First-principles data

## 4H-silicon carbide, vanadium substituting for carbon, on the 2a site with 4 Si neighbours at a mean 1.89 Å
DD-RSH-CAM results
remark: less sure for a partly filled d or f shell; this method missed its lab check
transition level above valence band (+3/+2): 0.68 eV
transition level below conduction band (+3/+2): 2.66 eV
transition level above valence band (+2/+1): 1.38 eV
transition level below conduction band (+2/+1): 1.96 eV
transition level above valence band (+1/0): 1.97 eV
transition level below conduction band (+1/0): 1.36 eV